Relaxed structures from a DFT study of Be on Al's site at the threading edge (a-type) dislocation in AlN (P63mc)

They can include metastable forms and reference structures, such as a clean host or a free molecule. Learned potentials proposed many of the starting structures, and made any amorphous part.

The defect in the dipole's cell (Al339BeN340, charge +1), relaxed in r2SCAN:
680
Lattice="26.4386 0 -0.0002 1.6211 26.9622 -0.0001 0 0 9.9566" pbc="T T T"
Be 19.68 22.201 0.057
N 19.817 22.083 1.738
N 9.005 9.057 1.823
N 22.242 16.204 1.844
N 23.631 18.917 1.834
N 22.148 0.126 1.9
N 18.881 0.18 1.902
N 25.446 0.222 1.899
N 2.337 0.397 1.896
N 15.557 0.38 1.896
N 5.66 0.577 1.897
N 12.237 0.584 1.897
N 8.951 0.666 1.898
N 20.542 2.81 1.895
N 23.772 2.806 1.895
N 0.604 2.904 1.896
N 17.298 2.905 1.897
N 3.922 3.075 1.897
N 13.993 3.093 1.897
N 7.284 3.291 1.9
N 10.636 3.309 1.9
N 18.993 5.522 1.892
N 22.169 5.467 1.89
N 25.354 5.495 1.891
N 2.14 5.613 1.896
N 15.788 5.655 1.897
N 5.434 5.828 1.904
N 12.501 5.88 1.905
N 8.999 6.249 1.93
N 20.661 8.189 1.882
N 23.723 8.164 1.882
N 26.781 8.241 1.881
N 17.624 8.306 1.883
N 3.351 8.423 1.879
N 14.645 8.499 1.879
N 6.238 8.711 1.857
N 11.779 8.775 1.854
N 22.208 10.874 1.874
N 25.197 10.903 1.873
N 19.234 10.98 1.877
N 1.71 11.076 1.875
N 16.306 11.19 1.879
N 4.615 11.333 1.871
N 13.401 11.406 1.87
N 7.505 11.602 1.857
N 10.501 11.626 1.856
N 20.75 13.63 1.869
N 23.701 13.56 1.864
N 26.625 13.725 1.87
N 17.861 13.894 1.881
N 3.087 13.985 1.874
N 14.935 14.077 1.876
N 6.01 14.213 1.869
N 9.004 14.302 1.867
N 12.002 14.252 1.869
N 25.128 16.343 1.86
N 1.561 16.641 1.876
N 19.419 16.605 1.887
N 16.47 16.757 1.878
N 4.497 16.853 1.874
N 13.515 16.907 1.876
N 7.491 16.968 1.873
N 10.512 16.984 1.874
N 21.072 19.339 1.892
N 26.387 19.282 1.873
N 18.081 19.413 1.873
N 2.893 19.485 1.877
N 5.918 19.613 1.879
N 12.052 19.649 1.88
N 15.094 19.558 1.881
N 8.984 19.669 1.879
N 24.061 21.751 1.907
N 27.382 22.016 1.895
N 4.173 22.191 1.89
N 16.819 22.158 1.883
N 7.364 22.298 1.887
N 10.532 22.329 1.886
N 13.683 22.279 1.886
N 22.117 24.385 1.91
N 25.478 24.486 1.906
N 18.72 24.638 1.893
N 2.388 24.691 1.897
N 15.415 24.849 1.894
N 5.685 24.862 1.893
N 8.939 24.962 1.893
N 12.17 24.96 1.893
Al 18.319 21.171 2.436
Al 20.37 23.735 2.441
Al 22.154 1.944 2.474
Al 18.906 2.002 2.473
Al 25.424 2.025 2.475
Al 2.294 2.189 2.476
Al 15.609 2.184 2.473
Al 5.631 2.377 2.476
Al 12.28 2.389 2.474
Al 8.961 2.479 2.475
Al 20.569 4.614 2.475
Al 23.765 4.608 2.476
Al 0.55 4.698 2.477
Al 17.364 4.71 2.476
Al 3.821 4.861 2.481
Al 14.104 4.888 2.478
Al 7.167 5.071 2.505
Al 10.739 5.105 2.494
Al 19.105 7.321 2.479
Al 22.185 7.264 2.478
Al 25.277 7.291 2.478
Al 1.913 7.404 2.481
Al 16.06 7.451 2.481
Al 4.921 7.595 2.483
Al 13.081 7.645 2.481
Al 7.766 7.9 2.485
Al 10.273 7.941 2.489
Al 20.692 9.98 2.478
Al 23.712 9.952 2.477
Al 26.723 10.032 2.478
Al 17.707 10.105 2.479
Al 3.246 10.22 2.477
Al 14.775 10.303 2.476
Al 6.15 10.492 2.473
Al 11.876 10.549 2.473
Al 9.01 10.756 2.473
Al 22.21 12.649 2.476
Al 25.205 12.679 2.475
Al 19.238 12.767 2.478
Al 1.71 12.867 2.475
Al 16.335 12.995 2.476
Al 4.617 13.123 2.474
Al 13.415 13.193 2.474
Al 7.528 13.355 2.476
Al 10.492 13.377 2.476
Al 23.72 15.312 2.474
Al 20.732 15.394 2.479
Al 26.645 15.503 2.473
Al 17.882 15.7 2.476
Al 3.094 15.778 2.474
Al 14.947 15.867 2.476
Al 6.024 15.987 2.476
Al 11.994 16.025 2.476
Al 9.005 16.072 2.476
Al 22.235 17.917 2.456
Al 25.104 18.098 2.469
Al 1.49 18.434 2.475
Al 19.519 18.43 2.474
Al 16.544 18.543 2.475
Al 4.443 18.636 2.475
Al 7.466 18.748 2.474
Al 13.546 18.69 2.474
Al 10.512 18.764 2.474
Al 22.757 20.441 2.459
Al 25.86 21.017 2.461
Al 2.623 21.255 2.468
Al 15.212 21.341 2.468
Al 5.801 21.394 2.47
Al 12.092 21.434 2.471
Al 8.956 21.453 2.471
Al 23.845 23.565 2.471
Al 27.216 23.797 2.471
Al 17.002 23.936 2.465
Al 4.08 23.974 2.471
Al 7.334 24.087 2.472
Al 10.551 24.119 2.472
Al 13.761 24.069 2.47
Al 22.134 26.24 2.471
Al 25.439 26.301 2.473
Al 18.795 26.447 2.469
Al 2.333 26.482 2.474
Al 15.472 26.644 2.471
Al 5.654 26.654 2.473
Al 8.94 26.761 2.472
Al 12.196 26.759 2.472
N 7.737 7.82 4.342
N 10.3 7.848 4.342
N 9.013 10.725 4.33
N 23.726 15.288 4.348
N 22.23 17.861 4.317
N 25.09 18.088 4.337
N 18.381 21.184 4.344
N 18.904 2.02 4.386
N 22.154 1.96 4.386
N 25.427 2.049 4.385
N 2.298 2.219 4.386
N 15.607 2.209 4.385
N 5.639 2.408 4.39
N 12.277 2.414 4.39
N 8.962 2.503 4.391
N 20.571 4.624 4.38
N 23.766 4.621 4.38
N 0.549 4.717 4.381
N 17.367 4.722 4.382
N 3.822 4.886 4.386
N 14.108 4.907 4.386
N 7.199 5.115 4.394
N 10.73 5.134 4.394
N 19.109 7.316 4.371
N 22.186 7.264 4.371
N 25.274 7.292 4.371
N 1.903 7.399 4.369
N 16.073 7.439 4.369
N 4.898 7.573 4.362
N 13.11 7.618 4.362
N 23.713 9.945 4.365
N 20.689 9.969 4.366
N 26.73 10.02 4.365
N 17.7 10.086 4.367
N 3.254 10.201 4.364
N 14.771 10.28 4.366
N 6.157 10.464 4.355
N 11.874 10.519 4.353
N 22.206 12.636 4.36
N 19.221 12.744 4.364
N 25.217 12.664 4.359
N 1.726 12.848 4.363
N 16.322 12.971 4.368
N 4.633 13.101 4.362
N 13.404 13.172 4.362
N 7.539 13.334 4.351
N 10.487 13.357 4.351
N 20.713 15.364 4.356
N 26.654 15.488 4.357
N 17.873 15.676 4.369
N 3.105 15.758 4.364
N 14.941 15.851 4.367
N 6.033 15.972 4.361
N 11.989 16.011 4.362
N 9.007 16.06 4.36
N 1.478 18.417 4.366
N 19.521 18.391 4.371
N 16.559 18.539 4.373
N 4.438 18.628 4.368
N 7.465 18.744 4.368
N 13.551 18.683 4.37
N 10.513 18.761 4.368
N 22.649 20.529 4.381
N 25.818 21.025 4.392
N 2.605 21.262 4.384
N 15.237 21.344 4.377
N 5.795 21.402 4.378
N 12.1 21.439 4.376
N 8.956 21.461 4.376
N 23.828 23.585 4.401
N 20.359 23.731 4.354
N 27.207 23.819 4.389
N 4.077 23.997 4.384
N 17.022 23.953 4.384
N 7.335 24.105 4.382
N 10.555 24.134 4.38
N 13.769 24.082 4.381
N 22.125 26.252 4.395
N 25.438 26.325 4.391
N 2.334 26.512 4.386
N 18.795 26.476 4.382
N 5.657 26.683 4.386
N 15.475 26.667 4.385
N 8.944 26.784 4.385
N 12.198 26.78 4.385
Al 5.423 5.837 4.942
Al 12.518 5.885 4.938
Al 9.002 6.295 4.864
Al 9.008 9.003 4.947
Al 23.588 18.904 4.946
Al 18.882 0.218 4.962
Al 22.153 0.155 4.964
Al 25.453 0.254 4.963
Al 2.341 0.429 4.963
Al 15.548 0.419 4.962
Al 5.663 0.603 4.961
Al 12.234 0.607 4.96
Al 8.951 0.685 4.96
Al 20.544 2.831 4.962
Al 23.776 2.829 4.962
Al 0.606 2.931 4.961
Al 17.297 2.931 4.96
Al 3.922 3.103 4.96
Al 13.992 3.12 4.958
Al 7.285 3.318 4.954
Al 10.636 3.332 4.953
Al 18.998 5.531 4.96
Al 22.171 5.478 4.961
Al 25.352 5.508 4.96
Al 2.131 5.627 4.957
Al 15.8 5.663 4.955
Al 20.661 8.184 4.964
Al 23.724 8.162 4.964
Al 26.78 8.237 4.964
Al 17.627 8.296 4.964
Al 3.346 8.412 4.964
Al 14.652 8.482 4.963
Al 6.241 8.684 4.957
Al 11.777 8.742 4.956
Al 22.207 10.86 4.967
Al 25.204 10.89 4.966
Al 19.225 10.961 4.967
Al 1.721 11.06 4.964
Al 16.297 11.166 4.964
Al 4.629 11.312 4.962
Al 13.391 11.383 4.963
Al 7.52 11.576 4.961
Al 10.492 11.6 4.961
Al 23.708 13.537 4.967
Al 20.738 13.602 4.969
Al 26.64 13.707 4.964
Al 17.844 13.863 4.964
Al 3.106 13.962 4.963
Al 14.921 14.054 4.965
Al 6.026 14.192 4.963
Al 11.99 14.232 4.964
Al 9.006 14.287 4.962
Al 22.241 16.167 4.964
Al 25.131 16.325 4.964
Al 1.573 16.618 4.964
Al 19.406 16.554 4.963
Al 16.463 16.736 4.97
Al 4.507 16.835 4.966
Al 13.507 16.89 4.967
Al 7.495 16.957 4.965
Al 10.509 16.974 4.965
Al 21.116 19.17 4.969
Al 26.362 19.259 4.968
Al 18.105 19.4 4.982
Al 2.88 19.472 4.97
Al 15.098 19.546 4.97
Al 5.914 19.609 4.967
Al 12.052 19.644 4.967
Al 8.982 19.667 4.966
Al 24.046 21.765 4.964
Al 27.372 22.029 4.966
Al 19.843 22.1 5.015
Al 4.168 22.204 4.966
Al 16.833 22.166 4.971
Al 7.363 22.309 4.965
Al 10.533 22.337 4.964
Al 13.689 22.285 4.966
Al 22.125 24.426 4.974
Al 25.485 24.519 4.967
Al 2.39 24.72 4.966
Al 18.704 24.704 4.966
Al 5.687 24.885 4.964
Al 15.413 24.871 4.964
Al 8.941 24.98 4.963
Al 12.17 24.975 4.962
N 6.238 8.711 6.835
N 11.779 8.775 6.832
N 9.005 9.057 6.801
N 4.615 11.333 6.849
N 13.401 11.407 6.849
N 7.505 11.602 6.836
N 10.501 11.627 6.835
N 20.751 13.627 6.847
N 23.701 13.556 6.842
N 26.625 13.725 6.848
N 6.01 14.213 6.847
N 9.004 14.303 6.845
N 12.002 14.252 6.848
N 22.244 16.2 6.822
N 25.126 16.342 6.837
N 23.62 18.922 6.806
N 19.942 21.991 6.805
N 22.144 0.123 6.881
N 18.881 0.183 6.879
N 25.445 0.221 6.878
N 2.337 0.397 6.875
N 15.559 0.379 6.875
N 5.66 0.577 6.875
N 12.238 0.582 6.875
N 8.952 0.666 6.876
N 20.542 2.81 6.873
N 23.771 2.805 6.874
N 0.604 2.904 6.874
N 17.298 2.906 6.875
N 3.922 3.075 6.875
N 13.993 3.093 6.876
N 7.284 3.29 6.878
N 10.636 3.309 6.878
N 18.993 5.522 6.871
N 22.169 5.467 6.868
N 25.354 5.495 6.87
N 2.14 5.613 6.874
N 15.788 5.655 6.876
N 5.434 5.828 6.883
N 12.502 5.88 6.884
N 8.999 6.249 6.908
N 20.661 8.188 6.861
N 23.724 8.163 6.86
N 26.782 8.24 6.86
N 17.624 8.306 6.862
N 3.351 8.423 6.857
N 14.645 8.499 6.858
N 22.208 10.873 6.852
N 25.197 10.902 6.851
N 19.234 10.98 6.855
N 1.71 11.076 6.853
N 16.306 11.189 6.858
N 17.86 13.893 6.86
N 3.087 13.985 6.853
N 14.936 14.078 6.854
N 1.56 16.642 6.854
N 19.418 16.597 6.864
N 16.474 16.76 6.858
N 4.496 16.853 6.853
N 13.517 16.908 6.854
N 7.491 16.968 6.852
N 10.513 16.985 6.852
N 21.09 19.307 6.862
N 26.378 19.283 6.85
N 18.1 19.426 6.862
N 2.888 19.485 6.855
N 5.917 19.613 6.857
N 12.055 19.649 6.858
N 15.101 19.558 6.859
N 8.985 19.669 6.858
N 24.059 21.75 6.883
N 27.381 22.015 6.872
N 16.849 22.148 6.864
N 4.172 22.19 6.868
N 7.365 22.298 6.866
N 10.535 22.328 6.865
N 13.692 22.277 6.865
N 22.106 24.378 6.9
N 25.476 24.484 6.885
N 18.729 24.637 6.873
N 2.388 24.69 6.875
N 15.419 24.845 6.87
N 5.685 24.861 6.872
N 8.94 24.962 6.871
N 12.172 24.958 6.871
Al 25.1 18.095 7.448
Al 22.742 20.452 7.449
Al 25.858 21.02 7.443
Al 2.622 21.255 7.447
Al 15.229 21.341 7.449
Al 5.801 21.394 7.449
Al 8.957 21.453 7.45
Al 17.009 23.933 7.447
Al 4.08 23.974 7.45
Al 7.334 24.087 7.45
Al 10.552 24.119 7.45
Al 13.764 24.067 7.449
Al 22.152 1.942 7.453
Al 18.906 2.001 7.453
Al 25.424 2.025 7.454
Al 2.294 2.189 7.454
Al 15.61 2.183 7.453
Al 5.631 2.376 7.454
Al 12.28 2.388 7.453
Al 8.961 2.479 7.453
Al 20.569 4.613 7.454
Al 23.765 4.607 7.454
Al 0.55 4.698 7.456
Al 17.364 4.71 7.454
Al 3.821 4.861 7.459
Al 14.104 4.887 7.457
Al 7.167 5.071 7.484
Al 10.739 5.104 7.473
Al 19.105 7.321 7.457
Al 22.185 7.264 7.456
Al 25.277 7.291 7.457
Al 1.913 7.404 7.46
Al 16.06 7.451 7.459
Al 4.921 7.595 7.462
Al 13.081 7.645 7.459
Al 7.766 7.9 7.463
Al 10.273 7.941 7.467
Al 20.692 9.979 7.457
Al 23.712 9.952 7.455
Al 26.723 10.032 7.456
Al 17.707 10.105 7.457
Al 3.246 10.22 7.455
Al 14.775 10.303 7.455
Al 6.15 10.492 7.451
Al 11.876 10.549 7.452
Al 9.01 10.757 7.451
Al 22.21 12.647 7.454
Al 25.206 12.678 7.454
Al 19.237 12.765 7.457
Al 1.71 12.867 7.453
Al 16.334 12.994 7.455
Al 4.617 13.123 7.452
Al 13.416 13.194 7.453
Al 7.528 13.355 7.454
Al 10.492 13.377 7.454
Al 23.722 15.306 7.453
Al 20.733 15.389 7.459
Al 26.644 15.502 7.452
Al 17.881 15.698 7.458
Al 3.093 15.778 7.453
Al 14.949 15.87 7.455
Al 6.024 15.987 7.454
Al 11.995 16.026 7.454
Al 9.006 16.072 7.454
Al 22.25 17.897 7.463
Al 1.486 18.433 7.454
Al 19.522 18.412 7.465
Al 16.554 18.549 7.459
Al 4.441 18.636 7.453
Al 7.466 18.748 7.452
Al 13.551 18.691 7.453
Al 10.514 18.765 7.452
Al 18.383 21.191 7.481
Al 12.097 21.434 7.45
Al 23.839 23.562 7.457
Al 20.356 23.671 7.5
Al 27.215 23.796 7.451
Al 22.125 26.232 7.456
Al 25.437 26.299 7.453
Al 18.8 26.442 7.453
Al 2.332 26.481 7.452
Al 15.474 26.641 7.45
Al 5.654 26.654 7.451
Al 8.941 26.76 7.451
Al 12.197 26.758 7.45
N 19.109 7.316 9.35
N 22.185 7.263 9.35
N 25.274 7.291 9.349
N 1.903 7.399 9.347
N 16.073 7.439 9.348
N 4.898 7.573 9.341
N 13.11 7.618 9.34
N 7.737 7.82 9.32
N 10.3 7.849 9.32
N 23.713 9.945 9.344
N 20.689 9.969 9.345
N 26.729 10.02 9.343
N 17.701 10.087 9.346
N 3.254 10.201 9.343
N 14.771 10.281 9.345
N 6.157 10.464 9.333
N 11.874 10.519 9.332
N 9.013 10.725 9.308
N 22.206 12.636 9.339
N 19.221 12.745 9.342
N 25.216 12.664 9.337
N 1.726 12.848 9.341
N 16.324 12.973 9.347
N 4.633 13.101 9.34
N 13.406 13.173 9.341
N 7.539 13.334 9.33
N 10.488 13.357 9.33
N 23.724 15.29 9.326
N 20.712 15.366 9.334
N 26.655 15.487 9.335
N 17.877 15.681 9.35
N 3.105 15.758 9.342
N 14.945 15.855 9.346
N 6.033 15.972 9.339
N 11.99 16.012 9.34
N 9.008 16.061 9.338
N 22.219 17.867 9.312
N 25.092 18.084 9.314
N 1.479 18.416 9.343
N 4.439 18.628 9.346
N 7.465 18.744 9.346
N 13.555 18.685 9.348
N 10.515 18.761 9.346
N 18.903 2.015 9.365
N 22.151 1.954 9.365
N 25.426 2.048 9.363
N 2.297 2.219 9.364
N 15.607 2.206 9.364
N 5.639 2.408 9.368
N 12.277 2.415 9.368
N 8.962 2.503 9.369
N 20.57 4.622 9.359
N 23.765 4.619 9.358
N 0.548 4.716 9.359
N 17.367 4.721 9.36
N 3.821 4.886 9.364
N 14.108 4.906 9.364
N 7.199 5.115 9.372
N 10.73 5.134 9.372
N 19.53 18.407 9.352
N 16.57 18.55 9.352
N 22.692 20.505 9.361
N 25.827 21.024 9.372
N 18.416 21.238 9.372
N 2.607 21.262 9.362
N 15.24 21.347 9.355
N 5.795 21.402 9.357
N 12.101 21.44 9.354
N 8.957 21.461 9.354
N 23.824 23.576 9.382
N 20.308 23.665 9.394
N 27.206 23.819 9.368
N 4.077 23.997 9.363
N 17.009 23.962 9.361
N 7.335 24.106 9.36
N 10.554 24.134 9.359
N 13.767 24.084 9.36
N 22.115 26.235 9.376
N 25.436 26.322 9.369
N 2.333 26.511 9.365
N 18.794 26.465 9.364
N 5.657 26.683 9.364
N 15.472 26.669 9.363
N 8.944 26.784 9.363
N 12.197 26.78 9.363
Al 9.002 6.295 9.842
Al 22.146 0.144 9.939
Al 18.878 0.209 9.939
Al 25.451 0.252 9.941
Al 2.34 0.428 9.941
Al 15.55 0.412 9.938
Al 5.663 0.603 9.94
Al 12.233 0.607 9.938
Al 8.951 0.686 9.938
Al 20.543 2.828 9.94
Al 23.774 2.826 9.94
Al 0.606 2.93 9.94
Al 17.297 2.929 9.938
Al 3.922 3.103 9.938
Al 13.992 3.119 9.936
Al 7.285 3.319 9.932
Al 10.636 3.332 9.931
Al 18.998 5.53 9.938
Al 22.17 5.477 9.94
Al 25.351 5.507 9.938
Al 2.131 5.626 9.935
Al 15.8 5.663 9.933
Al 5.423 5.837 9.92
Al 12.519 5.885 9.916
Al 20.661 8.184 9.942
Al 23.723 8.162 9.942
Al 26.78 8.236 9.942
Al 17.627 8.296 9.942
Al 3.346 8.411 9.943
Al 14.653 8.482 9.941
Al 6.241 8.684 9.935
Al 11.777 8.742 9.934
Al 9.008 9.003 9.925
Al 22.207 10.861 9.945
Al 25.204 10.89 9.944
Al 19.225 10.962 9.945
Al 1.721 11.059 9.943
Al 16.297 11.167 9.942
Al 4.629 11.312 9.94
Al 13.392 11.384 9.941
Al 7.52 11.576 9.939
Al 10.493 11.6 9.94
Al 23.707 13.538 9.946
Al 20.737 13.604 9.948
Al 26.64 13.706 9.943
Al 17.846 13.867 9.942
Al 3.106 13.962 9.941
Al 14.923 14.056 9.943
Al 6.027 14.192 9.941
Al 11.991 14.233 9.942
Al 9.006 14.288 9.94
Al 22.238 16.17 9.946
Al 25.131 16.323 9.944
Al 1.573 16.618 9.943
Al 19.41 16.569 9.942
Al 16.468 16.745 9.946
Al 4.507 16.835 9.944
Al 13.509 16.892 9.945
Al 7.495 16.957 9.943
Al 10.51 16.974 9.943
Al 23.592 18.9 9.931
Al 21.119 19.23 9.95
Al 26.363 19.258 9.948
Al 18.121 19.442 9.948
Al 2.881 19.472 9.948
Al 5.914 19.609 9.946
Al 12.054 19.645 9.944
Al 15.104 19.55 9.947
Al 8.983 19.667 9.944
Al 24.047 21.754 9.939
Al 27.374 22.029 9.945
Al 4.169 22.204 9.945
Al 16.85 22.169 9.938
Al 7.364 22.309 9.943
Al 10.534 22.337 9.942
Al 13.691 22.286 9.942
Al 22.082 24.387 9.939
Al 25.479 24.515 9.943
Al 2.39 24.72 9.944
Al 18.716 24.672 9.931
Al 5.687 24.885 9.942
Al 15.412 24.871 9.941
Al 8.941 24.98 9.941
Al 12.169 24.976 9.941
